Calculated properties

## WC-type BRu, under biaxial strain of +3.6% in the (11-20) plane
rev-vdW-DF2 results
density of states N(E) averaged over approximately EF ± 0.2 eV: 0.303 states/eV per atom
Fermi velocity averaged over the Fermi surface: 6.084 10⁵ m/s
strain-induced change in total energy: 52.64 meV atom⁻¹
mean in-plane stress (negative in compression): 21.79 GPa

## TaIn3 in I4/mmm
LDA results
density of states N(E) averaged over approximately EF ± 0.2 eV: 0.368 states/eV per atom
Fermi velocity averaged over the Fermi surface: 3.391 10⁵ m/s

## AgF5Rb2 in No. 123
MGGAC results
density of states N(E) averaged over approximately EF ± 0.2 eV: 0.653 states/eV per atom

## Mg2Pd3Sc in No. 123, +1.5% [110] uniaxial strain
rev-vdW-DF2 results
density of states N(E) averaged over approximately EF ± 0.2 eV: 0.467 states/eV per atom
strain-induced change in total energy: 1.710 meV atom⁻¹
uniaxial stress (+ tensile, − compressive): 1.765 GPa

## C4NbTa2V in No. 65
HSE12s results
density of states N(E) averaged over approximately EF ± 0.2 eV: 0.322 states/eV per atom

## Mo3V in No. 225
LDA results
density of states N(E) averaged over approximately EF ± 0.2 eV: 0.544 states/eV per atom
Fermi velocity averaged over the Fermi surface: 6.622 10⁵ m/s
Hill-averaged shear modulus GH: 113.7 GPa
VRH Young's modulus: 299.8 GPa
elastic constant C11: 487.5 GPa
elastic constant C12: 169.0 GPa

## C2Ge5Si3 in No. 160
PBEsol results
density of states N(E) averaged over approximately EF ± 0.2 eV: 0.136 states/eV per atom

## Al2Mo3 in No. 127
MS0 results
density of states N(E) averaged over approximately EF ± 0.2 eV: 0.753 states/eV per atom

## Cu4MgTl in No. 216
SG4 results
density of states N(E) averaged over approximately EF ± 0.2 eV: 0.441 states/eV per atom
Hill-averaged shear modulus GH: 31.48 GPa
VRH Young's modulus: 86.10 GPa
elastic constant C11: 142.3 GPa
elastic constant C12: 91.15 GPa
elastic constant C44: 36.17 GPa

## HfIr in No. 123, using the NbIr cell parameters
vdW-DF3-opt1 results
density of states N(E) averaged over approximately EF ± 0.2 eV: 0.797 states/eV per atom
Fermi velocity averaged over the Fermi surface: 6.460 10⁵ m/s

## RhRuZr2 in No. 225
LDA results
density of states N(E) averaged over approximately EF ± 0.2 eV: 0.746 states/eV per atom
Fermi velocity averaged over the Fermi surface: 4.187 10⁵ m/s
Hill-averaged shear modulus GH: 43.23 GPa
VRH Young's modulus: 121.0 GPa
elastic constant C11: 237.2 GPa
elastic constant C12: 180.7 GPa

## Ag5Cu in No. 164
HSE06 results
density of states N(E) averaged over approximately EF ± 0.2 eV: 0.240 states/eV per atom

## AuCaRuSi2 in No. 119
HSE06 results
density of states N(E) averaged over approximately EF ± 0.2 eV: 0.299 states/eV per atom
Hill-averaged shear modulus GH: 81.52 GPa
VRH Young's modulus: 202.6 GPa
elastic constant C11: 221.8 GPa
elastic constant C12: 98.82 GPa
elastic constant C13: 79.31 GPa

## NbS3Se3W2 in No. 8
SCAN+rVV10 results
density of states N(E) averaged over approximately EF ± 0.2 eV: 0.309 states/eV per atom

## AgGaSSe in R3m
rVV10 results
density of states N(E) averaged over approximately EF ± 0.2 eV: 0.562 states/eV per atom

## As2Te5 in C2/m
r2SCAN+D3(BJ) results
density of states N(E) averaged over approximately EF ± 0.2 eV: 0.081 states/eV per atom

## CNb2 in No. 58
rev-vdW-DF2 results
density of states N(E) averaged over approximately EF ± 0.2 eV: 0.452 states/eV per atom
E − E(P-3m1): -10.58 meV atom⁻¹

## Cu3Au-type Pt3Sn, under biaxial strain of -0.5% in the (111) plane
SCAN results
density of states N(E) averaged over approximately EF ± 0.2 eV: 0.293 states/eV per atom
Fermi velocity averaged over the Fermi surface: 3.465 10⁵ m/s
strain-induced change in total energy: 0.818 meV atom⁻¹
mean in-plane stress (negative in compression): -1.565 GPa

## PbGeAs2 in I-42d, on the lattice of CdGeAs2
PBEsol results
density of states N(E) averaged over approximately EF ± 0.2 eV: 0.469 states/eV per atom

## Hf2Ta3Pt in R-3m, on the lattice of Hf2V3Pt
MS2 results
density of states N(E) averaged over approximately EF ± 0.2 eV: 0.590 states/eV per atom

## GeHf2 in No. 140
MS0 results
density of states N(E) averaged over approximately EF ± 0.2 eV: 0.366 states/eV per atom

## AuIn2Pd2Sb in R-3m
optPBE-vdW results
density of states N(E) averaged over approximately EF ± 0.2 eV: 0.535 states/eV per atom

## Ta2NbTi3C3 in P3m1
mBEEF results
density of states N(E) averaged over approximately EF ± 0.2 eV: 0.984 states/eV per atom

## Ge3Sn in No. 115, +3.38% shear, axes [110] and [001]
r2SCAN results
density of states N(E) averaged over approximately EF ± 0.2 eV: 0.037 states/eV per atom
strain-induced change in total energy: 4.653 meV atom⁻¹
shearing stress (τ): 1.726 GPa

## Pd2Sc2Zn in No. 71
r2SCAN+rVV10 results
density of states N(E) averaged over approximately EF ± 0.2 eV: 0.622 states/eV per atom

## YLaPdCu in F-43m, on the lattice of YScPdCu
r2SCAN+SOC results
density of states N(E) averaged over approximately EF ± 0.2 eV: 0.676 states/eV per atom

## Mo3TaTi2 in No. 35
LDA results
density of states N(E) averaged over approximately EF ± 0.2 eV: 1.240 states/eV per atom

## L1₁-ordered CuPt, under biaxial strain of +4.5% in the (11-20) plane
r2SCAN results
density of states N(E) averaged over approximately EF ± 0.2 eV: 0.426 states/eV per atom
Fermi velocity averaged over the Fermi surface: 7.812 10⁵ m/s
strain-induced change in total energy: 59.51 meV atom⁻¹
mean in-plane stress (negative in compression): 14.51 GPa

## CNb3 in No. 63
HSE12s results
density of states N(E) averaged over approximately EF ± 0.2 eV: 0.369 states/eV per atom

## kotulskite (PdTe) in No. 194, +2.4% [1-100] uniaxial strain
r2SCAN+rVV10 results
density of states N(E) averaged over approximately EF ± 0.2 eV: 0.501 states/eV per atom
strain-induced change in total energy: 1.999 meV atom⁻¹
uniaxial stress (+ tensile, − compressive): 1.292 GPa

## Ge2Pt2Rh in No. 164
r2SCAN results
density of states N(E) averaged over approximately EF ± 0.2 eV: 0.520 states/eV per atom

## BaSr4 in R-3m
r2SCAN+SOC results
density of states N(E) averaged over approximately EF ± 0.2 eV: 1.374 states/eV per atom